1. H interstitial defect near the Al2O3–In0.5Ga0.5As(110) interface, 0.1 Å into the In0.5Ga0.5As from interface 2, the lower (110) face of In0.5Ga0.5As against Al2O3, bonded to 1 As at charge +1, bonded to 1 Ga at charge -1: HISS (remark: one site in one model; its depth differs with its charge; the same calculation in HSE06 missed its lab check) transition level above valence band of In0.5Ga0.5As (+1/-1) 0.80 eV
2. In vacancy near the pseudomorphic In0.5Ga0.5As/InP(001) interface, 5.1 Å into the In0.5Ga0.5As from interface 1, at a site bonded to 4 As: TASK (remark: one site in one model; one charge is only metastable; the defect moves or rebonds away from this site; the same calculation in HSE06 missed its lab check) transition level above valence band of In0.5Ga0.5As (0/-1) -0.14 eV